Simulation summary

Formula, Symmetry, Method, Formation energy per atom [eV atom⁻¹]
Au2GaSn8, C2/m, r²SCAN, 0.06
Ra2PoF2, I4/mmm, r2SCAN+rVV10, -3.20
Mn2CuCsI8, "P-3, No. 147", r2SCAN+U+rVV10, -0.69
Ni5CaGe2, "Immm, No. 71", r²SCAN, -0.31